Ta3Co4Rh in Cmmm | PBEsol (remark: doubtful: the cell and its end members may not have kept one structure) | formation energy referenced to the Cmmm phases of Ta3Rh5 and Ta3Co5 7.313 meV atom⁻¹